First-principles data

When ScVCoB6 [Pbam] is calculated with DFT (r2SCAN), the B0 is 256 GPa.
When LiZn2ScS4 [P-3m1] is calculated with DFT (r2SCAN), the E_form is -1.45 eV/atom.
Measurements on TiTe2 (P-3m1) find a density of 6.24 g/cm³ and a cohesive energy of 3.84 eV per atom (heats of formation). When titanium ditelluride [R-3m] is calculated with r²SCAN+rVV10, the theoretical density is 5.94 g/cm^3, the cohesive energy of the solid is 4.13 eV/atom and the density of states at the Fermi level is 0.405 per eV per atom.
When MgNiAl5 [P2/m] is calculated with DFT (r2SCAN), the theoretical density is 3.20 g/cm^3, the energy relative to the most stable decomposition products is 9 meV atom⁻¹, the cohesive energy of the solid is 3.71 eV/atom and the density of states at the Fermi level is 0.30 per eV per atom.
When Na2Ga2Te3 [C2/m] is calculated with DFT (r2SCAN), the net spin moment is 0.00 μB/atom.
We ran DFT (r2SCAN) on rubidium ruthenate [P2_1/c] and found that its net spin moment is 0.00 μB/atom.
When V2MoO7 [P-1] is calculated with HSE06+D3, the maximum on-site magnetic moment is 1.45 μB, the magnetization is 0.00 T and the energy by which FM order is favored over the best competing order is -5 meV per magnetic atom.
We ran PBEsol+DMFT at 600 K with U = 4.5 eV and a fixed double counting on V9InSn2 [P4_2/mmc] (u: 4.5, double counting: fixed, bands: pbesol, kelvin: 600) and found that its relative DMFT spectral weight of the magnetic ions at the poorer gap edge (taken as 0 for no gap or a gap set by a wide band) is 0.00 %.